First-principles data

At the VASP (PBEsol) level, SiC (polytype 4H, dopant Al, dopant concentration 10^20/cm³, growth temp. 1800 °C, anion share 0.8) shows a log₁₀ of the hole density in cm⁻³ of 19.40, an acceptor level above the valence band maximum of 0.160 eV and a chemical-potential supersaturation of -0.289 eV. At the VASP (PBEsol with hybrid band edges) level, beryllium-doped GaSb containing 40 mol% AlSb, with a dopant concentration of 10^17.3 cm⁻³, after growth in 10^−3 bar of hydrogen at 400 °C and anion share 0.65 followed by annealing at 350 °C shows a log₁₀ of the hole density in cm⁻³ of 17.26 and a chemical-potential supersaturation of -0.388 eV. According to HSE (33% exact exchange) defect energies in mass action, zinc-doped GaSb with a dopant concentration of 10^20.6 cm⁻³, annealed at 400 °C after growth at 700 °C, an anion share of 1 and a hydrogen partial pressure of 10^−1 bar has a log₁₀ of the hole density in cm⁻³ of 20.42, a decimal logarithm of the compensation charge density in cm⁻³ of 20.14, a log₁₀ of the solute saturation concentration in cm⁻³ of 20.75 and a chemical-potential supersaturation of -0.0577 eV. According to VASP (PBEsol), Nb-doped WS₂ (10^17.4 cm⁻³) grown at 650 °C with an anion share of 0.75 has a log₁₀ of the hole density in cm⁻³ of 17.10, an acceptor level above the valence band maximum of 0.110 eV and a chemical-potential supersaturation of -1.18 eV. At the VASP (PBEsol) level, as-grown Si:Ga (Ga concentration 10^18 cm⁻³, growth at 1000 °C) shows a log₁₀ of the hole density in cm⁻³ of 17.91. According to VASP (PBEsol with hybrid band edges), zinc-doped GaAs with a dopant concentration of 10^20.55 cm⁻³, annealed at 550 °C after growth at 950 °C, an anion share of 0.75 and a hydrogen partial pressure of 10^−1 bar has a log₁₀ of the hole density in cm⁻³ of 20.31, an acceptor level above the valence band maximum of 0.0223 eV and a chemical-potential supersaturation of 0.0339 eV. At the VASP (PBEsol with hybrid band edges) level, as-grown Ge:Ga (Ga concentration 10^20.5 cm⁻³, growth at 800 °C) shows a log₁₀ of the hole density in cm⁻³ of 20.50. According to VASP (PBEsol), P-doped ZnTe (10^17.65 cm⁻³) grown at 450 °C with an anion share of 0.31 has a log₁₀ of the hole density in cm⁻³ of 17.56, an acceptor level above the valence band maximum of 0.0447 eV and a chemical-potential supersaturation of -0.479 eV.